Calculated properties

compound & space group & case & theory & remark & result \\
\hline
Ba-Au-Ga compound Ba5Au2Ga & I4/mcm & neutral gold on the gallium site, 32-site supercell & DFT (PBEsol) & - & average DOS within approximately ±0.4 eV of the Fermi level 0.988 states/eV per atom \\
TaAl7 & Fm-3m & neutral Al vacancy (next to 12 Al), 64-atom cell & SG4 & - & average DOS within approximately ±0.4 eV of the Fermi level 0.617 states/eV per atom \\
Mo3SnS7Te & P3m1 & antimony-for-molybdenum substitution (site 1 of 3), 8.33% Sb substitution & HSE06 hybrid DFT & - & average DOS within approximately ±0.4 eV of the Fermi level 0.091 states/eV per atom \\
PdPt2Sb2 (palladium platinum antimonide) & R-3m & - & r2SCAN meta-GGA & - & average DOS within approximately ±0.4 eV of the Fermi level 0.368 states/eV per atom \\
AgAl4 & I4/mmm & Pd substituting for Ag, 1 in 5 & r²SCAN+rVV10 & doubtful & average DOS within approximately ±0.4 eV of the Fermi level 0.300 states/eV per atom \\
CaCo3B2 (calcium cobalt boride) & P6/mmm & neutral vacancy on the boron sublattice, 36-site supercell & r2SCAN meta-GGA & - & average DOS within approximately ±0.4 eV of the Fermi level 0.497 states/eV per atom \\
Mg-Pt-Ag compound Mg3Pt12Ag & P4/mmm & neutral magnesium on the platinum site (site 3 of 5), 32-site supercell & optB88-vdW & - & average DOS within approximately ±0.4 eV of the Fermi level 0.739 states/eV per atom \\
MoAlN2 (molybdenum aluminum nitride) & P3m1 & carbon-for-nitrogen substitution (next to 3 Al and 1 Mo), 12.5% C substitution & r²SCAN+SOC & - & average DOS within approximately ±0.4 eV of the Fermi level 0.550 states/eV per atom \\
ordered Ta0.875Nb0.125 & I4/mmm & zirconium-for-tantalum substitution (site 1 of 3), 7.14% Zr substitution & TM & - & average DOS within approximately ±0.4 eV of the Fermi level 1.389 states/eV per atom \\
ordered Ga1.5Al1.5N2As & P3m1 & neutral vacancy on the nitrogen sublattice (site 4 of 4), 36-site supercell & HSE06 hybrid DFT & - & average DOS within approximately ±0.4 eV of the Fermi level 0.148 states/eV per atom \\
La6ZrO12 (lanthanum zirconium oxide) & R-3 & neutral native lanthanum interstitial, 38-site supercell & DFT (PBEsol) & - & average DOS within approximately ±0.4 eV of the Fermi level 0.719 states/eV per atom \\
ordered NbAs0.125P0.875 & Amm2 & selenium-for-phosphorus substitution (site 4 of 5), 1 in every 14 substituted & DFT (PBEsol) & - & average DOS within approximately ±0.4 eV of the Fermi level 0.284 states/eV per atom \\
L12 PtNi3 & Pm-3m & - & LDA (VWN) & - & average DOS within approximately ±0.4 eV of the Fermi level 1.640 states/eV per atom; spin polarization ratio near the Fermi energy -43.30 %; highest spin magnetic moment among all atomic sites 0.644 μ_B \\
Sc5Si3 (scandium silicide) & P63/mcm & antimony-for-scandium substitution (15-fold site), 1 in every 20 substituted & DFT-LDA & - & average DOS within approximately ±0.4 eV of the Fermi level 0.697 states/eV per atom \\
Ti2TaAlC2 (titanium tantalum aluminum carbide) & P-3m1 & phosphorus-for-carbon substitution (next to 3 Ta and 3 Ti), 1 in every 16 substituted & HSE06 hybrid DFT & - & average DOS within approximately ±0.4 eV of the Fermi level 0.266 states/eV per atom \\
Nb6Al7 & R-3m & - & DFT (PBEsol) & - & average DOS within approximately ±0.4 eV of the Fermi level 0.592 states/eV per atom \\
Ta-V-Co-Cu compound TaVCo10Cu4 & Cmmm & - & r2SCAN meta-GGA & doubtful & average DOS within approximately ±0.4 eV of the Fermi level 0.782 states/eV per atom; spin polarization ratio near the Fermi energy -59.72 %; highest spin magnetic moment among all atomic sites 1.672 μ_B; alloy formation enthalpy from the I4/mmm parent compounds VCo5Cu2 and TaCo5Cu2 18.42 meV atom⁻¹ \\
Sc2Pd2Pb & P4/mbm & neutral N interstitial, 30-atom cell & DFT (PBEsol) & - & average DOS within approximately ±0.4 eV of the Fermi level 0.534 states/eV per atom \\
Zr2Ta4C5Si & Pm & manganese-for-tantalum substitution (6-fold site), 1 in every 8 substituted & DFT-LDA & - & average DOS within approximately ±0.4 eV of the Fermi level 0.373 states/eV per atom; spin polarization ratio near the Fermi energy 7.45 %; total magnetization of the cell 2.796 μ_B; highest spin magnetic moment among all atomic sites 2.775 μ_B \\
USAs & P4/nmm & neutral vacancy on the sulfur sublattice, 24-site supercell & r2SCAN meta-GGA & - & average DOS within approximately ±0.4 eV of the Fermi level 0.742 states/eV per atom; spin polarization ratio near the Fermi energy 71.78 %; total magnetization of the cell 22.99 μ_B; highest spin magnetic moment among all atomic sites 2.471 μ_B \\
ordered Zr0.5Ti0.5Te3 & P-1 & - & r2SCAN meta-GGA & - & average DOS within approximately ±0.4 eV of the Fermi level 0.306 states/eV per atom \\
1T-tantalum disulphide & - & - & r²SCAN+D3(BJ)-ATM+SOC & - & average DOS within approximately ±0.4 eV of the Fermi level 0.460 states/eV per atom \\
LaSnO (lanthanum tin oxide) & P4/nmm & - & DFT (PBEsol) & - & average DOS within approximately ±0.4 eV of the Fermi level 0.267 states/eV per atom \\
Ti-Ir-Co-Al compound TiIrCoAl & F-43m & nickel-for-iridium substitution, 1 in every 8 substituted & DFT (PBEsol) & - & average DOS within approximately ±0.4 eV of the Fermi level 0.556 states/eV per atom; spin polarization ratio near the Fermi energy 26.93 %; total magnetization of the cell 6.065 μ_B; highest spin magnetic moment among all atomic sites 0.916 μ_B \\
BaCo2S3 (barium cobalt sulfide) & Cmcm & - & BEEF-vdW & - & average DOS within approximately ±0.4 eV of the Fermi level 0.919 states/eV per atom; spin polarization ratio near the Fermi energy -1.94 %; highest spin magnetic moment among all atomic sites 1.378 μ_B \\
La2Pt3InGa4 & C222 & Pb substituting for Ga (site 1 of 3), 1 in 12 & rMS-RPBEl & - & average DOS within approximately ±0.4 eV of the Fermi level 0.513 states/eV per atom \\
LaO2 (lanthanum oxide) & P-1 & - & DFT (PBEsol) & - & average DOS within approximately ±0.4 eV of the Fermi level 0.732 states/eV per atom \\
TaNb14Rh & P4/mmm & neutral Nb vacancy (site 3 of 5), 32-atom cell & SOGGA & - & average DOS within approximately ±0.4 eV of the Fermi level 1.098 states/eV per atom \\
Li-Pb compound Li8Pb3 & C2/m & - & DFT (PBEsol) & - & average DOS within approximately ±0.4 eV of the Fermi level 0.235 states/eV per atom \\
Ag-Cu compound Ag6Cu & I4/mmm & neutral vacancy on the silver sublattice (site 2 of 3), 35-site supercell & DFT (PBEsol) & - & average DOS within approximately ±0.4 eV of the Fermi level 0.266 states/eV per atom \\
Ta5W2CN6 & P3m1 & - & HSEsol & - & average DOS within approximately ±0.4 eV of the Fermi level 0.232 states/eV per atom \\
Hf3Zr3TiN7 & I4mm & - & HSE06 hybrid DFT & - & average DOS within approximately ±0.4 eV of the Fermi level 0.286 states/eV per atom \\